DFT results

dried amorphous SiO2, with strained, exposed Si and 1.4 free OH per nm², surface Si atom (bonded to 4 O, and to O of the adsorbate; 1.5 Å below the adsorbate-free surface's top heavy atom) beside intact adsorbed Si(OEt)4, coverage 0.69 per nm²
functional: r2SCAN ΔSCF on r2SCAN+rVV10 geometries
remark: its lab check passed, but had no case like this; one small patch, and a learned potential made the glass; the surface is metastable, as it has a lower form; at best metastable, as a reacted form is lower
Si 2p3/2 binding energy (referenced to the vacuum level of the adsorbate-free surface, calibrated to one measured line): 109.44 eV
Si 2p3/2 binding energy shift relative to the substrate peak: 0.63 eV
initial-state contribution to the substrate-referenced silicon 2p3/2 binding-energy shift: 0.93 eV
core-hole screening contribution to the Si 2p3/2 BE shift relative to the substrate signal: -0.30 eV

Br–Si(100)(2×1) with one Si–Br bond per dimer atom, surface Si atom (bonded to 3 Si, and to C of the adsorbate; 2.0 Å below the adsorbate-free surface's top heavy atom) beside reacted GaMe3 (split into C2H6BrGa (with Br from the slab, with no bond to the surface) and CH3 (on Si)), surface coverage 0.85 nm⁻²
functional: r2SCAN ΔSCF on r2SCAN+rVV10 geometries
remark: its lab check passed, but had no case like this; other products may be lower
Si 2p3/2 binding energy (referenced to the vacuum level of the adsorbate-free surface, calibrated to one measured line): 104.86 eV
Si 2p3/2 binding energy shift relative to the substrate peak: 0.17 eV
initial-state contribution to the substrate-referenced silicon 2p3/2 binding-energy shift: -0.03 eV
core-hole screening contribution to the Si 2p3/2 BE shift relative to the substrate signal: 0.20 eV

bare NiSi(010), in the setting Pnma, whose b is the shortest axis, surface Si atom (bonded to 4 Ni and Si, and to Cl of the adsorbate; level with the adsorbate-free surface's top heavy atom) beside intact adsorbed AlMeCl2, coverage 0.89 per nm²
functional: r2SCAN ΔSCF on r2SCAN+rVV10 geometries
remark: its lab check passed, but had no case like this; the thin slab distorts; the surface is metastable, as it has a lower form; at best metastable, as a reacted form is lower
Si 2p3/2 core-level binding energy relative to EF (calibrated against one experimental peak): 99.94 eV
Si 2p3/2 binding energy shift relative to the substrate peak: 0.37 eV
initial-state contribution to the substrate-referenced silicon 2p3/2 binding-energy shift: 0.34 eV
core-hole screening contribution to the Si 2p3/2 BE shift relative to the substrate signal: 0.03 eV

H/Ge(111) (1 ML, one H on each top Ge), Si atom (in C3H9Si; bonded to 3 C, and to Ge of the surface) of the adsorbed product of the step Ge-H* + SiMe3(NMe2) → Ge-SiMe3* + HNMe2, surface coverage 0.80 nm⁻²
functional: PBEsol ΔSCF on r2SCAN+rVV10 geometries
remark: its lab check passed, but had no case like this; the product may have lower forms
Si 2p3/2 binding energy (referenced to the vacuum level of the adsorbate-free surface, calibrated to one measured line): 104.58 eV

amorphous Al2O3 with 7.2 OH groups/nm², Si atom (in Cl5Si2; bonded to 2 Cl and Si, and to O of the surface) of the adsorbed product of the step O-H* + Si2Cl6 → O-Si(SiCl3)Cl2* + HCl (SiCl3 = trichlorosilyl), surface coverage 0.90 nm⁻²
functional: HSE06 ΔSCF on r2SCAN+rVV10 geometries
remark: its lab check passed, but had no case like this; one small patch, and a learned potential made the glass; the surface is metastable, as it has a lower form; the product may have lower forms
Si 2p3/2 binding energy (referenced to the vacuum level of the adsorbate-free surface, calibrated to one measured line): 107.46 eV

beta-Si3N4 (0001) (clean surface), Si atom (bonded to 2 H and 2 N, and to N of the surface) of intact adsorbed SiH2(NHtBu)2, surface coverage 0.67 nm⁻²
functional: HSE06 ΔSCF on r2SCAN+rVV10 geometries
remark: its lab check passed, but had no case like this; the surface is metastable, as it has a lower form; partly dissociated, with a bond stretched by over 18%; at best metastable, as a reacted form is lower
Si 2p3/2 binding energy (referenced to the vacuum level of the adsorbate-free surface, calibrated to one measured line): 106.75 eV
Si 2p3/2 binding energy shift relative to the substrate peak: -0.07 eV

clean m-HfO2(001), Si atom (in C6H16NSi; bonded to 2 H and N, and to O of the surface) of reacted SiH3(NiPr2) (split into C6H16NSi (on Hf and O) and H (on Hf)), surface coverage 0.95 nm⁻²
functional: HSE06 ΔSCF on r2SCAN+rVV10 geometries
remark: its lab check passed, but had no case like this; the surface is metastable, as it has a lower form; other products may be lower
Si 2p3/2 binding energy (referenced to the vacuum level of the adsorbate-free surface, calibrated to one measured line): 107.26 eV

clean Si0.5Ge0.5(100)-p(2×2) with buckled dimers, surface Si atom (bonded to 2 Si and Ge, and to O of the adsorbate; 0.7 Å below the adsorbate-free surface's top heavy atom) beside intact adsorbed H2O2, surface coverage 0.82 nm⁻²
functional: PBEsol ΔSCF on r2SCAN+rVV10 geometries
remark: one random arrangement of the alloy; at best metastable, as a reacted form is lower
Si 2p3/2 binding energy (referenced to the vacuum level of the adsorbate-free surface, calibrated to one measured line): 105.02 eV
Si 2p3/2 binding energy shift relative to the substrate peak: 0.73 eV